Simulation summary

Formula; Symmetry; System; Functional; Al-O bond distance at the defect site [angstrom]
disilicon dinitride oxide (Si2N2O); Cmc2_1, orthorhombic; Al-Al pair (Al_{Si}–Al_{Si}), C1 geometry, q = 0; PBEsol at r2SCAN's lattice; 1.707